Simulation summary

With Boltzmann equation in the hybrid HSE06, with W's mass set to 127.6, we obtain for FeCrWO6 (P42nm) (temperature: 300, mass of: W, mass: 127.6) (remark: without scattering by spins) a lattice thermal conductivity along the b axis at room temperature from the Boltzmann transport equation in HSE06 with the atomic mass of one element changed of 8.82 W/mK and a κph parallel to c at room temperature from the Peierls–Boltzmann equation at the HSE06 level, with one element assigned a different mass of 8.25 W/mK.
With Boltzmann equation in the hybrid HSE06, with La's mass set to 300, we obtain for SnLa2Se (I41/amd, #141) (temperature: 300, mass of: La, mass: 300.0) (remark: without scattering by electrons; metallic, and in good metals electrons carry most of the heat; the lattice part leaves out scattering by electrons, so may be too high) a lattice thermal conductivity along the b axis at room temperature from the Boltzmann transport equation in HSE06 with the atomic mass of one element changed of 5.75 W/mK and a κph parallel to c at room temperature from the Peierls–Boltzmann equation at the HSE06 level, with one element assigned a different mass of 4.89 W/mK.